Computed values

Task: estimate the DFT-r2SCAN result for alpha-CTa2.
Answer: enthalpy of formation -0.7 eV atom⁻¹
In the lab, it shows a formation enthalpy of -48.5 kcal/mol (298 K).

Q: What does r2SCAN+rVV10 give for NaScSe2 (space group R-3m)?
A: The enthalpy of formation is -1.9 eV atom⁻¹.

Q: What does DFT-r2SCAN give for AlCa2Zn16 (space group R3m)?
A: The enthalpy of formation is -0.2 eV atom⁻¹.

Q: What does r2SCAN+U give for ClCu8F31Sr8 (space group Cm)?
A: The enthalpy of formation is -3.0 eV atom⁻¹.

Task: estimate the DFT-HSE06 result for O8RbTmW2 (space group C2/c).
Answer: enthalpy of formation -2.6 eV atom⁻¹

Task: estimate the DFT-r2SCAN result for fergusonite NbO4Y (space group C2/c).
Answer: enthalpy of formation -3.5 eV atom⁻¹

Task: estimate the r2SCAN+rVV10 result for Bi2Si3O9 (space group P63/m).
Answer: enthalpy of formation -2.5 eV atom⁻¹

Q: What does DFT-r2SCAN give for AgAl7Ba2 (space group P4mm)?
A: The enthalpy of formation is -0.3 eV atom⁻¹.

Task: estimate the DFT-r2SCAN result for Mg2N4SiSn (space group I-42m).
Answer: enthalpy of formation -0.9 eV atom⁻¹

Task: estimate the DFT-r2SCAN result for DyFeCo3Ga (space group P2/m).
Answer: enthalpy of formation -0.3 eV atom⁻¹

Task: estimate the DFT-PBEsol result for Ti3SiN2 (space group P63/mmc).
Answer: enthalpy of formation -1.6 eV atom⁻¹

Q: What does DFT-HSE06 give for CaSe2O6 (space group P21/c)?
A: The enthalpy of formation is -1.3 eV atom⁻¹.

Task: estimate the DFT-r2SCAN result for AuMg3 (space group P63cm).
Answer: enthalpy of formation -0.4 eV atom⁻¹

Q: What does DFT-r2SCAN give for Li4C3 (space group C2/m)?
A: The enthalpy of formation is -0.1 eV atom⁻¹.

Q: What does DFT-r2SCAN give for Cd2OSe (space group I-42d)?
A: The enthalpy of formation is -0.9 eV atom⁻¹.

Q: What does DFT-r2SCAN give for Sc2Fe3Ir (space group P63/mmc)?
A: The enthalpy of formation is -0.4 eV atom⁻¹.

Task: estimate the r2SCAN+rVV10 result for In2MoO6 (space group P321).
Answer: enthalpy of formation -2.0 eV atom⁻¹

Q: What does DFT-r2SCAN give for C4NbTa3 (space group Pm-3m)?
A: The enthalpy of formation is -0.7 eV atom⁻¹.

Task: estimate the DFT-r2SCAN result for CsBiO2 (space group C2/c).
Answer: enthalpy of formation -1.5 eV atom⁻¹

Q: What does DFT-r2SCAN give for rock-salt CNb (space group Fm-3m) (no spin)?
A: The enthalpy of formation is -0.6 eV atom⁻¹.
In experiments on CNb (Fm-3m), the formation enthalpy is -140.6 kJ/mol (298.15 K).

Task: estimate the DFT-r2SCAN result for Si4Y5 (space group Pnma).
Answer: enthalpy of formation -0.8 eV atom⁻¹

Q: What does DFT-HSE06 give for Sr2GaTaO6 (space group I4/m)?
A: The enthalpy of formation is -2.9 eV atom⁻¹.

Q: What does DFT-r2SCAN give for CGa2V3 (space group P4132)?
A: The enthalpy of formation is -0.5 eV atom⁻¹.

Task: estimate the DFT-HSE06 result for Bi2GaO5 (space group Cc).
Answer: enthalpy of formation -1.3 eV atom⁻¹

Task: estimate the DFT-r2SCAN result for AlO4W (space group C2/m).
Answer: enthalpy of formation -2.7 eV atom⁻¹

Task: estimate the DFT-r2SCAN result for Nb3W5 (space group Im-3m).
Answer: enthalpy of formation 0.0 eV atom⁻¹

Task: estimate the HSEsol result for Cs12Hg12Sb11Se36Y (space group Cm) (no spin).
Answer: enthalpy of formation -0.7 eV atom⁻¹

Task: estimate the DFT-r2SCAN result for TlNd3Te2 (space group C2/m).
Answer: enthalpy of formation -1.3 eV atom⁻¹

Q: What does DFT-PBEsol give for C4Nb3Ta2 (space group C2/m)?
A: The enthalpy of formation is -0.7 eV atom⁻¹.

Task: estimate the DFT-r2SCAN result for AgC27Si26 (space group F-43m).
Answer: enthalpy of formation -0.2 eV atom⁻¹

Task: estimate the DFT-r2SCAN result for CoTa (space group R-3m).
Answer: enthalpy of formation -0.1 eV atom⁻¹

Task: estimate the DFT-r2SCAN result for Cu3Sb4Tm3 (space group I-43d).
Answer: enthalpy of formation -0.8 eV atom⁻¹